Computed values

Crystal  System  Functional  H–Te bond length at the defect (64-site supercell, single k-point) [angstrom]
sphalerite-type CdTe  defect pair of hydrogen in an interstitial position and a cadmium vacancy, defect charge -1, point group C3v  RPBE at r2SCAN's lattice  1.681